First-principles data

DFT (PBE) predicts that ThCr2Si2-type KNi2Se2 has a magnetization M of 0.00 μB/atom.
DFT (r2SCAN) gives Tl4Ca3Mn2S7 (space group P3m1) a computed band gap of 0.78 eV.
DFT (r2SCAN) predicts that HfSiSe (space group P4/nmm) has a bulk modulus B_0 of 50 GPa.
hybrid DFT (HSE06) gives tungsten chloride (WCl6) (space group R-3) a computed E_g (direct) of 2.67 eV.
r2SCAN+rVV10 predicts that Fe4O6·3H2O (space group P1) has an average volume per atom of 8.4 Å^3/atom.
r2SCAN+rVV10 predicts that chalcopyrite CuGaTe2 has an E_form of -0.32 eV/atom. Measurements on it find a formation enthalpy of -168.2 kJ/mol.
DFT (PBE) predicts that barium neodymium chromium oxide (BaNdCr2O6) (space group Fm-3m) (remark: 4f moments left out) has a site magnetic moment (max.) of 1.84 μB, a magnetisation μ_0M of 0.00 T, a spin polarization ratio at the Fermi energy (absolute value) of 0.0 % and an energy gain of the FM state over the most stable alternative spin configuration of -115 meV per magnetic atom.
DFT (r2SCAN) gives intermetallic Zr6CuBi2 (space group P-62m) an E_form of -0.37 eV/atom.
DFT (r2SCAN) predicts that rubidium copper magnesium fluoride (Rb2CuMgF6) (space group Pmmm) has an average volume per atom of 13.7 Å^3/atom.
r2SCANh predicts that La5Lu3Hf8O28 (space group R3m) has a computed E_g (direct) of 3.38 eV and a theoretical density of 8.67 g/cm³.
DFT (r2SCAN) gives CsBaFe4As4 (space group Cmmm) a theoretical density of 5.84 g/cm³, an E_compound − E_competing phases of 21 meV per atom, a cohesive energy of the solid of 3.79 eV/atom and an electronic density of states at the Fermi level N(E_F) of 0.36 per eV per atom.
DFT (PBE) gives Ta2Ni2Os (space group P4/mmm) a computed band gap of 0.00 eV.
r2SCAN+U gives Hg2Ni2OF6 (space group Fd-3m) a maximum altermagnetic spin splitting of 0.26 eV, an avg. altermagnetic splitting ΔE_avg of 0.041 eV and an energy of the lowest non-altermagnetic order relative to the lowest altermagnetic order of 0.2 meV per magnetic atom.
r2SCAN+rVV10 gives Mn2SiON2 (space group Cmc21) a site magnetic moment (max.) of 3.74 μB, a magnetisation μ_0M of 0.00 T and an energy gain of the FM state over the most stable alternative spin configuration of -304 meV per magnetic atom.
r2SCAN+rVV10 gives copper chloride (Cu2Cl3) (space group Imm2) a shear modulus G of 8 GPa and an elastic modulus (E) of 23 GPa.
DFT (r2SCAN) gives CuGe4P3 (space group Pc) a magnetization M of 0.00 μB/atom.